Calculated properties

r2SCAN+rVV10 gives the ligand transfer F* + BCl3 → Cl* + BFCl2, which hands Cl to a top Al atom (originally bonded to 4 F and 2 O) on AlOF (amorphous) (surface area of 1.39 nm² per cell) (remark: one site of one small amorphous model; the starting site has a lower form) a zero-point correction to the activation barrier (from the adsorbed state) of -0.04 eV, a zero-point correction to the transition-state energy (relative to the separated reactants) of -0.01 eV, a zero-point correction to the adsorption energy before reaction of 0.03 eV and a zero-point correction to the reaction energy (from the separated reactants to the separated products) of 0.01 eV. r2SCAN+rVV10 gives the reaction O-H* + AlBr3 → O-AlBr2* + HBr (first ligand exchange) on hydroxylated α-Al2O3(0001) surface (15.3 bridging OH nm⁻²) (A = 1.37 nm² per surface cell) a zero-point correction to the activation barrier (from the adsorbed state) of -0.16 eV, a zero-point correction to the transition-state energy (relative to the separated reactants) of -0.12 eV, a zero-point correction to the adsorption energy before reaction of 0.03 eV and a zero-point correction to the reaction energy (from the separated reactants to the separated products) of -0.14 eV. r2SCAN+rVV10 predicts that the etch step *WOF2 + *F → WOF3(g) (the W is an adatom, and takes F from the terrace) on W(110) with 8.0 F per nm² on its terrace (1.13 nm² cell) (remark: the saddle may be that of another motion) has a zero-point correction to the activation barrier of -0.02 eV. r2SCAN+rVV10 gives the etch step H2O2(g) → H2O (near the surface, with no covalent bond to it) + O (on the site's neighbour Si and a further Ge), with the surface's Si-Ge parted (the first reaction of H2O2 near the Si-Si back bond of (*Ge)(*GeH)(*Si)SiH) on H-terminated Si0.5Ge0.5(100)-(2×1) with one H per dimer atom (at a site with one Si that starts bonded to Si at 2.36, Si at 2.36, Si at 2.39 and Ge at 2.41 Å, 1.22 nm² cell) (remark: one random arrangement of the alloy) a zero-point correction to the activation barrier (from the adsorbed state) of -0.08 eV, a zero-point correction to the transition-state energy (relative to the separated reactants) of -0.04 eV, a zero-point correction to the adsorption energy before reaction of 0.03 eV and a zero-point correction to the reaction energy (from the separated reactants to the product) of 0.04 eV. r2SCAN+rVV10 gives the etch step *HfF5 + HCl(g) → *HfF5-Cl + H (on 1 O) (HCl splitting its H-Cl bond) on non-crystalline HfO2 with 6.7 F atoms per square nanometre (at a site where one Hf atom starts bonded to F at 1.89, F at 2.06, F at 2.09, F at 2.15, F at 2.16, O at 1.96 Å, 1.19 nm² cell) (remark: one patch of a glass that a learned potential made; one site of one small amorphous model; the surface is metastable, as it has a lower form) a zero-point correction to the activation barrier (from the adsorbed state) of -0.03 eV, a zero-point correction to the transition-state energy (relative to the separated reactants) of 0.01 eV, a zero-point correction to the adsorption energy before reaction of 0.04 eV and a zero-point correction to the reaction energy (from the separated reactants to the product) of 0.12 eV. r2SCAN+rVV10 gives the reaction AsH3(g) → AsH2* + H* (dissociative adsorption) at the two atoms of one dimer (bare Si and bare Si) on clean Si(001)-(2×1) with a subsurface P atom under the reaction site (A = 2.36 nm² per surface cell) (remark: the adsorbed state is at another site) a zero-point correction to the activation barrier (from the adsorbed state) of -0.07 eV and a zero-point correction to the adsorption energy before reaction of 0.07 eV. r2SCAN+rVV10 gives the reaction Sb (adatom) + Ge (top layer) → Sb (top layer) + Ge (adatom) (an adatom's exchange into the top layer) on clean Ge(001)-(2×1) (A = 2.56 nm² per surface cell) a zero-point correction to the activation barrier of -0.02 eV and a zero-point correction to the reaction energy of 0.00 eV. r2SCAN+rVV10 predicts that the ligand transfer O* + Htfac → O-H* + tfac* (tfac = trifluoroacetylacetonate), which hands tfac to a top Mo atom (originally bonded to 6 O) on clean α-MoO3(010) (surface area of 1.29 nm² per cell) (remark: the slab may be too thin) has a zero-point correction to the activation barrier (from the adsorbed state) of -0.05 eV, a zero-point correction to the transition-state energy (relative to the separated reactants) of -0.04 eV, a zero-point correction to the adsorption energy before reaction of 0.01 eV and a zero-point correction to the reaction energy (from the separated reactants to the product) of -0.01 eV. r2SCAN+rVV10 predicts that the reaction MoO2Cl2 → MoO2Cl* + Cl* (dissociative adsorption) on adsorbate-free Au(111) (A = 1.16 nm² per surface cell) (remark: the saddle covers only a later part of the step) has a zero-point correction to the activation barrier (from the adsorbed state) of -0.01 eV and a zero-point correction to the transition-state energy (relative to the separated reactants) of -0.01 eV. r2SCAN+rVV10 gives the etch step (*Si)3Si• + CH3Cl(g) → (*Si)3SiCl + CH3(g) (the dangling bond taking Cl from CH3Cl) on hydrogen-terminated silicon (111) with one Si-H bond per top-layer atom (simulation cell of 1.15 nm²) a zero-point correction to the activation barrier (from the adsorbed state) of -0.06 eV, a zero-point correction to the transition-state energy (relative to the separated reactants) of -0.05 eV, a zero-point correction to the adsorption energy before reaction of 0.01 eV and a zero-point correction to the reaction energy (from the separated reactants to the separated products) of -0.17 eV. r2SCAN+rVV10 predicts that the reaction O-H* + MoO2Cl2 → O-MoO2Cl* + HCl (first ligand exchange) on hydroxylated hexagonal La2O3(0001), with 10.0 OH per nm² (1.20 nm² cell) (remark: the saddle covers only a later part of the step; the saddle may be that of another motion) has a zero-point correction to the activation barrier (from the start of the path) of -0.15 eV and a zero-point correction to the transition-state energy (relative to the separated reactants) of -0.09 eV. r2SCAN+rVV10 gives the reaction OH* + aniline → NHPh* + H2O (surface group's replacement) on hydroxylated bixbyite In2O3(111) with 3.4 bridging OH/nm² (A = 1.78 nm² per surface cell) a zero-point correction to the activation barrier (from the adsorbed state) of -0.12 eV, a zero-point correction to the transition-state energy (relative to the separated reactants) of -0.08 eV and a zero-point correction to the adsorption energy before reaction of 0.04 eV. r2SCAN+rVV10 predicts that the reaction O-H* + O-GaEt2* → (O)2GaEt* + C2H6 (later ligand exchange; following O-H* + GaEt3 → O-GaEt2* + C2H6; the grafted Ga is bonded to one O and one OH of the surface) on hydroxylated wurtzite ZnO(0001), with 5.6 bridging OH per nm² (1.08 nm² cell) (remark: the polar slab has an unscreened field) has a zero-point correction to the activation barrier of -0.11 eV. r2SCAN+rVV10 gives the reaction Ga(CH3)3(g) + H* → Ga(CH3)2* + CH4(g) (exchange with a surface group; the molecule's C atom bonds to the surface group's H atom, and the rest of the molecule stays on the surface) at a surface Al atom on H-covered AlN(0001) (H on three top atoms in four, 1.00 nm² cell) (remark: other bonds change too) a zero-point correction to the activation barrier (from the start of the path) of -0.12 eV and a zero-point correction to the transition-state energy (relative to the separated reactants) of -0.03 eV. r2SCAN+rVV10 gives the reaction Hf(NMe2)4 → Hf(NMe2)3* + NMe2* (dissociative adsorption) on bare Mo(110) (1.12 nm² cell) (remark: the saddle covers only a later part of the step) a zero-point correction to the activation barrier (from the adsorbed state) of -0.03 eV and a zero-point correction to the transition-state energy (relative to the separated reactants) of -0.04 eV. r2SCAN+rVV10 predicts that the etch step CH3F(g) → CH3 (on 1 O) + F (on 1 Zr) (CH3F breaking its C-F bond) on bare monoclinic ZrO2(-111) (1.33 nm² cell) has a zero-point correction to the activation barrier (from the adsorbed state) of -0.04 eV, a zero-point correction to the transition-state energy (relative to the separated reactants) of 0.01 eV, a zero-point correction to the adsorption energy before reaction of 0.05 eV and a zero-point correction to the reaction energy (from the separated reactants to the product) of 0.04 eV. r2SCAN+rVV10 gives the reaction O-InMe2* + H2O → O-InMe(OH)* + CH4 (co-reactant's ligand exchange; following O-H* + InMe3 → O-InMe2* + CH4; the grafted In is bonded to one O and one OH of the surface) on α-cristobalite SiO2(101) with 4.9 single silanols per nm² (1.63 nm² cell) a zero-point correction to the activation barrier (from the adsorbed state) of -0.14 eV, a zero-point correction to the transition-state energy (relative to the separated reactants) of -0.02 eV, a zero-point correction to the adsorption energy before reaction of 0.12 eV and a zero-point correction to the reaction energy (from the separated reactants to the separated products) of 0.01 eV. r2SCAN+rVV10 predicts that the etch step *In + *PH + HF(g) + H2O(g) → *In-F + *PH-H + H2O(g) (HF splitting its H-F bond over In and PH, with H2O as the proton's relay) on InP(100)-(2×2), ending in P dimers with one H each (surface area of 1.39 nm² per cell) has a zero-point correction to the activation barrier (from the adsorbed state) of -0.11 eV, a zero-point correction to the transition-state energy (relative to the separated reactants) of 0.05 eV, a zero-point correction to the co-adsorption energy of both molecules before reaction of 0.15 eV and a zero-point correction to the reaction energy (from the separated reactants to the separated products) of 0.01 eV. r2SCAN+rVV10 gives the reaction SiH2Cl2(g) → SiHCl2* + H* (dissociative adsorption; SiHCl2 goes to the Ge atom and H to the Si atom) at the two atoms of one dimer (bare Si and bare Ge) on clean (2×1)-reconstructed Si0.75Ge0.25(001) under −1.0% epitaxial strain, matched to Si (A = 2.36 nm² per surface cell) (remark: one random arrangement of the alloy) a zero-point correction to the activation barrier (from the adsorbed state) of -0.02 eV, a zero-point correction to the transition-state energy (relative to the separated reactants) of -0.01 eV, a zero-point correction to the adsorption energy before reaction of 0.01 eV and a zero-point correction to the reaction energy (from the separated reactants to the product) of 0.02 eV. r2SCAN+rVV10 predicts that the reaction SiH3CH3(g) → SiH2CH3* + H* (dissociative adsorption) at the two atoms of one dimer (bare Si and bare Si) on clean Si(001)-(2×1) with a subsurface Sb atom under the reaction site (A = 2.36 nm² per surface cell) has a zero-point correction to the activation barrier (from the adsorbed state) of -0.02 eV, a zero-point correction to the transition-state energy (relative to the separated reactants) of 0.01 eV, a zero-point correction to the adsorption energy before reaction of 0.03 eV and a zero-point correction to the reaction energy (from the separated reactants to the product) of 0.05 eV. r2SCAN+rVV10 predicts that the reaction H* + H* → H2(g) (recombinative desorption) at the two atoms of one dimer (Si-H and Si-H) on otherwise clean Si0.25Ge0.75(001)-(2×1) coherently strained to Si (−3.0% strain) (A = 2.36 nm² per surface cell) (remark: one random arrangement of the alloy) has a zero-point correction to the activation barrier of -0.10 eV and a zero-point correction to the reaction energy (to the separated products) of -0.16 eV. r2SCAN+rVV10 predicts that the reaction O-H* + Hf(NMe2)4 → O-Hf(NMe2)3* + HNMe2 (first ligand exchange) on 4H-SiC(0001), with one OH on each top Si atom (A = 0.98 nm² per surface cell) (remark: on the hexagonally stacked one of this polytype's two terraces) has a zero-point correction to the activation barrier (from the adsorbed state) of -0.07 eV, a zero-point correction to the transition-state energy (relative to the separated reactants) of -0.06 eV and a zero-point correction to the adsorption energy before reaction of 0.01 eV. r2SCAN+rVV10 gives the reaction TiCl4 → TiCl3* + Cl* (dissociative adsorption) on bare Rh(111) (0.99 nm² cell) (remark: r2SCAN+rVV10's magnetism here may be an artefact) a zero-point correction to the activation barrier (from the adsorbed state) of 0.00 eV, a zero-point correction to the transition-state energy (relative to the separated reactants) of 0.00 eV, a zero-point correction to the adsorption energy before reaction of 0.00 eV and a zero-point correction to the reaction energy (from the separated reactants to the product) of 0.01 eV. r2SCAN+rVV10 gives the reaction NH3(g) + CH3* → NH2* + CH4(g) (exchange with a surface group; the molecule's H atom bonds to the surface group's C atom, and the rest of the molecule stays on the surface) at a surface Ga atom on otherwise clean GaN(10-10) under +3.0% in-plane strain (H on an adjacent N, 1.40 nm² surface cell) a zero-point correction to the activation barrier (from the adsorbed state) of -0.16 eV, a zero-point correction to the transition-state energy (relative to the separated reactants) of -0.03 eV, a zero-point correction to the adsorption energy before reaction of 0.13 eV and a zero-point correction to the reaction energy (from the separated reactants to the separated products) of 0.00 eV.